Simulation summary

r2SCAN gives V5WSi2 (P-4m2) a shear modulus of 109 GPa, a Young's modulus of 280 GPa, a Poisson ratio of 0.29, a density of 7.82 g/cm³, a hydrostatic bulk modulus of 222 GPa and a universal anisotropy index of 0.04.
r²SCAN+rVV10 shifted to the HSE06 gap predicts that LiInAl2Cl8 (P-3m1) has a refractive index at 589 nm (across c) of 1.70 and a refractive index at 589 nm (along c) of 1.73.
r²SCAN+rVV10 predicts that C26H26F6N8O6Si (P-1) has a nearest neighbours (N–H) of 1.01 Å, a nearest neighbours (C–H) of 1.08 Å, a nearest neighbours (C–O) of 1.22 Å, a nearest neighbours (O–N) of 1.23 Å, a nearest neighbours (C–N) of 1.34 Å and a nearest neighbours (C–C) of 1.38 Å.
r²SCAN+U predicts that rhodonite (MnSiO3) has a net magnetic moment of 0.20 μB/atom.